DFT results

## W2MoAl4Ge2 (C2)
r²SCAN results
volume-normalised absorption cross-section of a small spherical particle in water over 400–700 nm: 8.9 μm²/μm³
volume-normalised absorption cross-section of a small spherical particle in water over 700–1350 nm: 4.4 μm²/μm³